hybrid DFT (HSE06) run on TiSnS4 [P222_1] finished: calculated widest gap near the Fermi level = 2.568 eV, calculated gap between filled and empty levels = 2.568 eV
BEEF-vdW run on ScTaFe4 [F-43m], neutral nitrogen interstitial (N_i), calculated in a cell of 24 atoms finished: density of states within about 0.4 eV of the Fermi level = 0.880 states/eV per atom, spin polarisation near the Fermi level = -15.85 %, net spin moment of the cell = 24.67 μB, largest spin moment on one atom = 2.021 μB
DFT-PBEsol run on NdRu2CP [Cmcm] finished: density = 8.819 g/cm³, mean distance to the nearest neighbour = 2.135 Å, lattice constant a = 3.832 Å, lattice constant b = 10.89 Å, lattice constant c = 7.029 Å, mean distance from Nd to its 4 nearest neighbours = 2.648 Å
DFT (r2SCAN) run on Cd8S5SeTe2 [Pmm2], mercury atom occupying a cadmium lattice site (HgCd) (site 1 of 6), sublattice concentration 1/16 finished: substitution energy = 0.98 eV
DFT (LDA) run on IrAl3 [P6_3/mmc] finished: density of states within about 0.2 eV of the Fermi level = 0.236 states/eV per atom
MS-B86bl run on Sb2STe2 [Pm], freestanding sheet, 2-layer (remark: doubtful) finished: electron affinity = 4.65 eV
AM05 run on TiNi3Si4 [Pm] finished: density of states within about 0.4 eV of the Fermi level = 0.547 states/eV per atom
PET-OMat-S (machine-learned potential) run on Ca2RhAl3 [P63/mmc], (10-10) surface, 9.6 Å film finished: surface energy = 0.75 J/m²
r²SCAN+D3(BJ) run on Pt5PdZn2 [Pbam], copper atom occupying a zinc lattice site (CuZn), sublattice concentration 1/8 finished: density of states within about 0.4 eV of the Fermi level = 0.774 states/eV per atom
DFT (r2SCAN) run on SrTcO3 [C2/m], (110) facet, 10.4 Å thick finished: surface energy = 0.88 J/m²
DFT (r2SCAN) run on Ga5AlP6 [Pmm2], neutral aluminum-on-phosphorus antisite defect (AlP) (site 2 of 4), relative to the pure elements, supercell of 24 atoms (remark: doubtful) finished: formation energy = 3.27 eV
DFT (r2SCAN) run on WAl [Fd-3m], (110) surface, 8.8 Å film finished: mean distance to the nearest neighbour = 2.627 Å, distance between the film's outermost nuclei = 6.816 Å, shortest distance between two atoms = 2.601 Å
DFT-PBEsol run on Hf6PtP2 [P-62m], (10-10) facet, 19.0 Å thick finished: density of states within about 0.2 eV of the Fermi level = 0.777 states/eV per atom
DFT (r2SCAN) run on La3In3Ga [P-1], neutral missing gallium atom (VGa), calculated in a cell of 28 atoms finished: density of states within about 0.4 eV of the Fermi level = 0.856 states/eV per atom
hybrid DFT (HSE06) run on Ti4ZnAl11 [P4mm], gallium atom occupying an aluminum lattice site (GaAl) (site 6 of 7), 2.27% Ga doping finished: density of states within about 0.4 eV of the Fermi level = 0.264 states/eV per atom
hybrid DFT (HSE06) run on Ca2VMnO7 [Cm] finished: calculated widest gap near the Fermi level = 3.160 eV, calculated gap between filled and empty levels = 3.160 eV, largest spin moment on one atom = 1.593 μB
r²SCAN+rVV10 run on Sc2InN3 [C2/c], (010) facet, 9.6 Å thick finished: calculated band gap = 0.78 eV
revTPSS run on Ca3TlN [Pm-3m], neutral Ca-on-Tl antisite, 40-atom cell (remark: doubtful) finished: density of states within about 0.4 eV of the Fermi level = 0.618 states/eV per atom
DFT (r2SCAN) run on SrMgCu2Si2 [P-3m1], neutral hydrogen interstitial (H_i), relative to the pure elements, supercell of 24 atoms finished: formation energy = -0.32 eV
DFT (r2SCAN) run on ZnSiO3 [Pnma], (100) surface, 9.8 Å film finished: electron affinity = 3.41 eV
r²SCAN+rVV10 run on A15 iron, (001) facet, 9.4 Å thick finished: density of states within about 0.2 eV of the Fermi level = 0.753 states/eV per atom, spin polarisation near the Fermi level = -59.93 %, largest spin moment on one atom = 3.099 μB
hybrid DFT (HSE06) run on YScCu2Ga2 [P-3m1], lead atom occupying a gallium lattice site (PbGa), sublattice concentration 1/12 finished: density of states within about 0.4 eV of the Fermi level = 0.373 states/eV per atom
DFT-PBEsol run on MgHfPtZn [F-43m] finished: lowest optical phonon at the zone centre (negative if imaginary) = 96.66 cm⁻¹
DFT (LDA) run on BaCaCoN2 [C2/m] finished: density of states within about 0.4 eV of the Fermi level = 0.632 states/eV per atom, spin polarisation near the Fermi level = -27.50 %, largest spin moment on one atom = 0.651 μB
DFT (r2SCAN) run on Sc3Te2Se2 [P-1], Ga substituting for Sc (next to 3 Se and 3 Te), 1 in 12 finished: density of states within about 0.4 eV of the Fermi level = 0.296 states/eV per atom
DFT-PBEsol run on CrP (chromium phosphide) [I4_1md], (100) facet, 6.0 Å thick (remark: doubtful) finished: surface energy = 2.63 J/m²
r²SCAN+rVV10 run on Sb16TeSe5 [P2/m] finished: energy of mixing from Sb8Te3 and Sb8Se3 in the R-3m structure = 7.248 meV/atom
SOGGA run on Fr2TaOCl5 [I4mm], (100) facet, 7.1 Å thick finished: calculated band gap = 2.92 eV
HSE12s run on Ni6In2BiSb [P-6m2] finished: density of states within about 0.4 eV of the Fermi level = 0.384 states/eV per atom
HSE12 run on ZrMnP [Pnma], (010) surface, 5.4 Å film finished: net magnetic moment = 1.06 μB per atom
DFT (LDA) run on InGa6AlP8 [P1], neutral missing gallium atom (VGa) (site 2 of 6), relative to the pure elements, supercell of 32 atoms (remark: doubtful: it includes the strain energy of another functional's geometry) finished: formation energy = 2.96 eV
DFT (r2SCAN) run on RuSnPb [Ima2] finished: transverse speed of sound in a polycrystal = 2.197 km/s, elastic Debye temperature = 265.9 K